Within PBEsol, AuInPd2 (space group P4mm) (remark: without LO-TO splitting) is found to have an ω_max(Γ) of 174 cm^-1. Within PBEsol, AlAuS2 (space group No. 166) (+2% (0001) biaxial strain) is found to have a calculated bandgap energy of 1.53 eV. Within r²SCAN+rVV10, AgLiMg2 (space group No. 225) is found to have a V/N of 18.1 Å³/atom. Ni2HfP2 (space group No. 164) was studied in vdW-DF-C09, where its V/N equals 14.0 Å³/atom. ordered ZnSe0.6Te0.4 (space group No. 12) was studied in PET-OMAD-S (machine-learned potential), where its formation energy equals -0.31 eV per atom. Within PET-MAD-S 1.6 (machine-learned potential), Cs2TeI6 (space group No. 225) is found to have a V/N of 46.2 Å³/atom. Within MACE-MPA-0 (machine-learned potential), Au2RhBa (space group No. 166) is found to have a shear modulus (VRH average) of 19.97 GPa, a Young's modulus (Voigt–Reuss–Hill average) of 53.47 GPa, an elastic tensor component C11 of 128.8 GPa, an elastic tensor component C12 of 45.70 GPa, an elastic tensor component C13 of 20.59 GPa and an elastic tensor component C33 of 83.97 GPa. Lu2SbO2 (space group No. 139) was studied in HSE06 (remark: without LO-TO splitting), where its ω_max(Γ) equals 577 cm^-1. Ta2SiC (space group No. 194) was studied in PBEsol, where its frequency of the lowest Γ-point optical mode (negative values denote imaginary frequencies) equals 84.17 cm^-1. AlLaSeS (space group No. 6) was studied in PBEsol, where its V/N equals 22.9 Å³/atom. Within PBEsol, NaSe (space group No. 2) is found to have a frequency of the lowest Γ-point optical mode (negative values denote imaginary frequencies) of 88.19 cm^-1. ordered Mg0.5Zn0.5Se (space group No. 166) was studied in r2SCAN, where its lattice parameter along the a axis equals 3.819 angstrom, its lattice constant c equals 18.69 angstrom, its ρ_calc equals 5.226 g/cm3 and its average nearest-neighbour interatomic distance equals 2.684 angstrom.